Simulation summary

We ran LDA on K2BiAsSnS6 (P3, no. 143) ((0001)-plane biaxial strain: +1%) and found that its orientationally averaged effective hole mass (harmonic average) is 0.818 m_e, its ΔE vs. the undeformed cell is 1.200 meV/atom and its average in-plane stress (tensile positive) is 0.809 GPa.
When Al8Zn4Y (I4/mmm, no. 139) is calculated with PET-OMat-S (machine-learned potential), the softest optical mode frequency at q = 0 (negative if unstable) is 38.26 cm⁻¹.